HSE06 run on anatase hafnium(IV) oxide finished: calculated bandgap energy = 6.05 eV; vs expt.: HfO2 (phase not stated): band gap 6.0 eV (gate dielectric)
PBE run on ordered CsAuBr₂.₅Cl₀.₅ (Fmm2), (001) in-plane biaxial strain of -3% finished: cell volume per atom = 35.1 Å³ per atom
rev-vdW-DF2 run on ordered GeS₀.₅Se₀.₅ (Pmn2₁), +2.4% (010) biaxial strain, out-of-plane dimension fixed finished: ⟨dNN⟩ = 2.515 Å, minimum first-shell distance around Se = 2.590 Å, first-shell Se bond distance (max.) = 2.607 Å
LDA run on zinc germanium dinitride (P3m1) (remark: doubtful: it includes the strain energy of another functional's geometry) finished: energy per atom referenced to the Ima2 structure = -348.5 meV per atom
PW91 run on LaLuAl₂O₆ (I4̄2m), at 3 GPa finished: calculated bandgap energy = 3.85 eV
revPBE run on CoCu (P3̄m1) finished: density of states N(E) averaged over approximately EF ± 0.2 eV = 0.528 states/eV per atom, ⟨vF⟩ = 4.934 10⁵ m/s, spin polarization near EF = -40.07 %, maximum atom-resolved spin moment = 1.705 μB
GFN1-xTB (tight binding) run on 2H-Si₀.₅Ge₀.₅, (101̄0) in-plane biaxial strain of +1.6% finished: lowest Γ-point phonon frequency excluding acoustic modes (imaginary reported as negative) = 65.62 cm-1
EAM (force field) run on WMoCo6 (P-6m2), -2% uniaxial strain along [11-20] finished: cell volume per atom = 12.3 Å³ per atom